gas-phase reaction GaH2(CF3) → GaH2 + CF3 by PBE0-D3(BJ) (remark: not checked against measurements) -> bond dissociation enthalpy (BDE) at 298 K 290.9 kJ/mol, entropy of reaction, ΔS_rxn (T = 298 K, P = 1 bar) 149 J/(mol K)
the gas-phase reaction SeMe(CF3) → SeMe + CF3 by PBE0-D3(BJ) -> bond dissociation enthalpy (BDE) at 298 K 258.6 kJ/mol, entropy of reaction, ΔS_rxn (T = 298 K, P = 1 bar) 165 J/(mol K)
gas-phase reaction InCl2(dmp) → InCl2 + dmp, dmp: 3-dimethylaminopropyl by ωB97M-V//PBE0-D3(BJ) (remark: not checked against measurements) -> bond dissociation enthalpy (BDE) at 298 K 350.0 kJ/mol, free energy change ΔG for the reaction at 298 K, 1 bar 286 kJ/mol, free energy change ΔG for the reaction at 500 K, 1 bar 241 kJ/mol, free energy change ΔG for the reaction at 700 K, 1 bar 197 kJ/mol
gas-phase reaction TiCp2(OtBu)2 → TiCp2(OtBu) + OtBu by ωB97M-V//PBE0-D3(BJ) (remark: not checked against measurements) -> bond dissociation enthalpy (BDE) at 298 K 250.2 kJ/mol, free energy change ΔG for the reaction at 298 K, 1 bar 188 kJ/mol, free energy change ΔG for the reaction at 500 K, 1 bar 145 kJ/mol, free energy change ΔG for the reaction at 700 K, 1 bar 103 kJ/mol
the gas-phase reaction Fe(C6H6)(dmbd) → Fe(dmbd) + C6H6, dmbd: 2,3-dimethylbutadiene by ωB97M(2)//PBE0-D3(BJ) (remark: not checked against measurements; far from the other functionals) -> bond dissociation enthalpy (BDE) at 298 K 479.7 kJ/mol
gas-phase reaction GeEt → Ge + Et by ωB97M(2)//PBE0-D3(BJ) -> bond dissociation enthalpy (BDE) at 298 K 231.4 kJ/mol
gas-phase reaction Y(SiH3)Cl2 → YCl2 + SiH3 by ωB97M(2)//PBE0-D3(BJ) (remark: not checked against measurements) -> bond dissociation enthalpy (BDE) at 298 K 230.6 kJ/mol
gas-phase reaction LiBr → Li + Br by ωB97M(2)//PBE0-D3(BJ) (remark: not checked against measurements) -> bond dissociation enthalpy (BDE) at 298 K 405.4 kJ/mol
the gas-phase reaction Mo(PhEt)2 → Mo(PhEt) + PhEt, PhEt: ethylbenzene by ωB97M(2)//PBE0-D3(BJ) (remark: not checked against measurements) -> bond dissociation enthalpy (BDE) at 298 K 390.0 kJ/mol
gas-phase reaction HfCl3I → HfCl3 + I by ωB97M(2)//PBE0-D3(BJ) (remark: not checked against measurements) -> bond dissociation enthalpy (BDE) at 298 K 355.6 kJ/mol
gas-phase reaction Y(OH)3 → Y(OH)2 + OH by ωB97M(2)//PBE0-D3(BJ) (remark: not checked against measurements) -> bond dissociation enthalpy (BDE) at 298 K 509.9 kJ/mol
the gas-phase reaction Ta(NEt)I3 → Ta(NEt)I2 + I by PBE0-D3(BJ) -> bond dissociation enthalpy (BDE) at 298 K 332.4 kJ/mol, entropy of reaction, ΔS_rxn (T = 298 K, P = 1 bar) 155 J/(mol K)